Q: What does r2SCAN give for Er3Pd8Sb4 (space group Fm-3m, cubic)?
A: The permittivity at 633 nm (ε1) is 1.4 and the permittivity at 633 nm (ε2) is 12.

Q: What does r2SCAN with spin–orbit coupling give for CrPt6Zn (space group P4/mmm, tetragonal)?
A: The magnetic anisotropy constant is -1.11 MJ/m³ and the magnetic anisotropy energy is -0.82 meV per magnetic atom.

Task: estimate the r2SCAN result for Zr3InN (space group C2/m, monoclinic).
Answer: mean Bader basin volume (Zr) 17.7 Å³, mean Bader basin volume (In) 28.0 Å³ and mean Bader basin volume (N) 12.3 Å³

Task: estimate the r2SCAN+U result for MnFe2Ti3(PO4)6 (space group P1, triclinic).
Answer: magnetic moment 0.0 μB per atom

Q: What does r2SCAN+U give for KNaMoF6 (space group P-31c, trigonal)?
A: The mean Bader charge (K) is 0.92 e, the mean Bader charge (Na) is 0.91 e, the mean Bader charge (Mo) is 2.62 e and the mean Bader charge (F) is -0.74 e.

Task: estimate the r2SCAN+U+rVV10 result for Pb5CuBr12 (space group C2/m).
Answer: magnetic moment 0.1 μB per atom

Task: estimate the r2SCAN result for CrRh2O6 (space group P42/mnm, tetragonal).
Answer: interband ε2 (0.5 eV) 21, interband ε2 (0.75 eV) 11, interband ε2 (1 eV) 13, interband ε2 (1.25 eV) 13, interband ε2 (1.5 eV) 7.0 and interband ε2 (2 eV) 3.3

Task: estimate the HSE06 result for Ac(CN2)I (space group P21/m, monoclinic).
Answer: calculated band gap 3.8 eV

Q: What does r2SCAN+U give for Tl2FeTiO6 (space group R3, rhombohedral)?
A: The electrons per atom (filled shells, Ti 3d) is 1.9, the band centre from the Fermi level (filled shells, Ti 3d) is -4.74 eV, the electrons per atom (filled shells, O 2p) is 5.0 and the band centre from the Fermi level (filled shells, O 2p) is -4.03 eV.

Q: What does r2SCAN give for Ag4Sb3S8 (space group R-3m, rhombohedral)?
A: The colour CIELAB (L*) is 62, the colour CIELAB (a*) is 1, the colour CIELAB (b*) is -6 and the colour CIELAB (C*) is 6.

Q: What does r2SCAN give for LiMgP (space group Pnma, orthorhombic)?
A: The distance to the next valence band is 0.00 eV.

Task: estimate the r2SCAN result for Sc3Mg2Ni3 (space group P63/mcm).
Answer: absorption of a small sphere in water (400 to 700 nm) 19 μm²/μm³ and absorption of a small sphere in water (700 to 1350 nm) 5.0 μm²/μm³

Task: estimate the r2SCAN+rVV10 shifted to the HSE06 gap result for cadmium sulfide (CdS) (space group P42/mnm, tetragonal).
Answer: refractive index at long wavelengths 2.24, electronic permittivity 5.02, refractive index at 589 nm 2.41, birefringence at long wavelengths 0.042, birefringence at 589 nm 0.054 and onset of direct absorption at 1 per μm 2.34 eV
In the lab, CdS (P63mc) shows a size of the birefringence of 0.014 (single crystal, at 550 nm). In the lab, CdS (greenockite, P63mc) shows a refractive index of 2.506 (at 589 nm, anisotropic crystal). In the lab, CdS (wurtzite, P63mc) shows an electronic permittivity of 5.32 (298 K).

Q: What does r2SCAN give for RuPt2 (space group I4/mmm)?
A: The colour CIELAB (L*) is 89, the colour CIELAB (a*) is 1, the colour CIELAB (b*) is 2 and the colour CIELAB (C*) is 2.

Task: estimate the r2SCAN+rVV10 result for Na3AlTe3 (space group P21/c, monoclinic).
Answer: electrons per atom (filled shells, Al 3p) 2.0, electrons per atom (filled shells, Te 5s) 1.7, band centre from the valence band top (filled shells, Te 5s) -10.06 eV, electrons per atom (filled shells, Te 5p) 4.9 and band centre from the valence band top (filled shells, Te 5p) -1.36 eV

Q: What does r2SCAN give for Pd7P3 (space group R-3)?
A: The colour CIELAB (L*) is 76, the colour CIELAB (a*) is 1, the colour CIELAB (b*) is 9 and the colour CIELAB (C*) is 9.

Task: estimate the r2SCAN result for Ba3LaAl8 (space group R3m).
Answer: formation energy -0.3 eV per atom

Q: What does r2SCAN give for CrCoIr2 (space group Amm2, orthorhombic)?
A: The sizes of spin moments (with spin-orbit coupling, Cr) is 2.46 μB, the sizes of spin moments (with spin-orbit coupling, Co) is 1.98 μB, the sizes of spin moments (with spin-orbit coupling, Ir) is 0.48 μB and the net spin moment (with spin-orbit coupling) is 0.28 μB per formula unit.

Q: What does r2SCAN give for ZrMnAl2 (space group Cmcm, orthorhombic)?
A: The interband ε2 (0.5 eV) is 27, the interband ε2 (0.75 eV) is 26, the interband ε2 (1 eV) is 30, the interband ε2 (1.25 eV) is 32, the interband ε2 (1.5 eV) is 30 and the interband ε2 (2 eV) is 23.

Task: estimate the r2SCAN result for Cu4Al3 (space group R-3, rhombohedral).
Answer: permittivity at 633 nm (ε1) -5.6 and permittivity at 633 nm (ε2) 36

Q: What does r2SCAN+rVV10 give for In2ZrNb2S6 (space group R32)?
A: The mean Bader charge (In) is 0.67 e, the mean Bader charge (Zr) is 1.88 e, the mean Bader charge (Nb) is 1.61 e and the mean Bader charge (S) is -1.07 e.

Q: What does r2SCAN give for Sc4AuGaO (space group Cmcm, orthorhombic)?
A: The nearest neighbours (Sc–O) is 2.16 Å, the nearest neighbours (Sc–Au) is 2.63 Å and the nearest neighbours (Sc–Ga) is 2.74 Å.

Q: What does r2SCAN give for K2ScNp3O12 (space group R-3m, rhombohedral)?
A: The spin polarisation at Fermi level is 100 %.

Task: estimate the r2SCAN result for Ca7Pd2Au2 (space group Imm2, orthorhombic).
Answer: volume 28 Å³ per atom

Q: What does r2SCAN+rVV10 give for RbPuGeS4 (space group P-1, triclinic)?
A: The quadrupole coupling size (Ge) is 14.5 MHz and the highest NQR line (Ge) is 2.38 MHz.

Task: estimate the r2SCAN result for SrRh3B2 (space group P6/mmm).
Answer: resistivity times mean free path along worst axis 28.7 ×10⁻¹⁶ Ω m²

Q: What does HSE06 give for Cs2K2CdSb2 (space group R-3m)?
A: The calculated least direct gap is 1.43 eV, the calculated band gap with spin-orbit coupling is 1.25 eV and the calculated least direct gap with spin-orbit coupling is 1.25 eV.

Task: estimate the r2SCAN result for La4CO3 (space group Cmmm, orthorhombic).
Answer: calculated band gap 0.0 eV

Task: estimate the r2SCAN result for Y2Pd3AgSi4 (space group P-4m2).
Answer: reflectance (450 nm) 42 %, reflectance (550 nm) 50 %, reflectance (633 nm) 50 % and reflectance (650 nm) 50 %

Task: estimate the r2SCAN+U result for Cu2GaAlO2(AsO4)2 (space group P21, monoclinic).
Answer: quadrupole coupling size (Al) 3.44 MHz and highest NQR line (Al) 0.928 MHz

Q: What does r2SCAN give for La6FeSn2 (space group P-62m, hexagonal)?
A: The mean Bader basin volume (La) is 28.4 Å³, the mean Bader basin volume (Fe) is 30.4 Å³ and the mean Bader basin volume (Sn) is 42.6 Å³.

Task: estimate the r2SCAN result for CaPd2Al3 (space group P6/mmm, hexagonal).
Answer: electrons per atom (filled shells, Pd 4d) 9.4, band centre from the Fermi level (filled shells, Pd 4d) -3.91 eV, electrons per atom (filled shells, Al 3p) 2.4 and band centre from the Fermi level (filled shells, Al 3p) -3.24 eV